Crystal & System & Functional & Remark & s-projected atomic spin population (PAW sphere) [electrons] & on-site p spin magnetisation within the PAW radius [electrons] \\
\hline
amorphous InGaZnO4 of low density (5.53 g/cm³) & O atom (neighbours Ga at 1.82 Å (which has 4 O), Zn at 1.94 Å (4 O), Zn at 1.96 Å (4 O); 2.59 Å from the defect) at interstitial H (charge 0; as H on metal; nearest metals Zn at 1.7 Å, Zn at 1.8 Å, Ga at 2.6 Å, Ga at 3.3 Å and Zn at 3.3 Å) & r²SCAN & a learned potential made the glass; this form is never the stable one in HSE06 & 0.003 & 0.054 \\